Calculated properties

With r2SCAN meta-GGA, we obtain for Mg17PdAl11 (space group Cm) a plasma frequency of 3.88 eV, a rms Fermi velocity of 5.67 ×10⁵ m/s, a resistivity times mean free path of 20.1 ×10⁻¹⁶ Ω m², a lowest plasma frequency of 3.79 eV, a highest plasma frequency of 3.99 eV and a resistivity times mean free path along best axis of 18.9 ×10⁻¹⁶ Ω m².
Calculations on Pd5AlSi (space group P4/mmm) with r2SCAN meta-GGA yield a permittivity at 633 nm (ε1) of -1.9 and a permittivity at 633 nm (ε2) of 29.
With r2SCAN+rVV10, we obtain for K2PdI2Br2 (space group Pmm2) an electron mass (along b) of 0.44 m_e, an electron mass (along c) of 0.48 m_e and an electron mass (along a) of 4.8 m_e.
With r2SCAN meta-GGA, we obtain for MgMnSb (space group Pnma) a nearest neighbours (Mn–Sb) of 2.74 Å and a nearest neighbours (Mg–Sb) of 2.90 Å.